DFT results

DFT (PBEsol) run on TaTiSiGe (space group Pmm2) finished: crystal density = 8.861 g/cm3, mean nearest-neighbour distance = 2.595 Å, lattice parameter a = 3.574 Å, b = 3.762 Å, unit-cell parameter c = 4.593 Å, mean distance d_avg of the 12 nearest atoms from the Ta site = 2.824 Å
DFT (PBEsol) run on RhNi₂Cu₂ (space group No. 139) finished: density of states within about 0.2 eV of the Fermi energy = 1.431 states/eV per atom, spin polarisation in the vicinity of the Fermi level = -52.73 %, maximum local spin moment = 0.575 μ_B
WC run on ZrSiC₂ (space group No. 160), +1.5% axial strain in the [0001] direction finished: E(ε) − E(0) = 2.696 meV/atom, applied uniaxial stress (σ > 0 for tension) = 4.590 GPa
optB86b-vdW run on CrNbS4, sheet (remark: not the ground state) finished: workfunction = 5.9 eV
DFT (PBEsol) run on Ga3AlB2N6 (space group Cm) finished: electron effective mass m* = 0.38 mₑ
DFT (PBEsol) run on YSc₂InN₄ (space group No. 8), +0.5% axial strain in the [100] direction finished: lattice parameter a = 21.32 Å, b = 3.280 Å, unit-cell parameter c = 5.686 Å, crystal density = 5.865 g/cm3, mean nearest-neighbour distance = 2.275 Å, minimum first-shell coordination distance d_min of Sc = 2.216 Å
r2SCAN meta-GGA run on Ba2Mn2Bi2O (space group P63/mmc) (remark: not the ground state) finished: ΔE_f = -1.2 eV per atom
rev-vdW-DF2 run on ordered W₀.₅Mo₀.₅Te₂ (space group No. 164), under biaxial strain of +0.75% in the (0001) plane finished: E(ε) − E(0) = 1.262 meV/atom, mean in-plane stress (negative in compression) = 1.108 GPa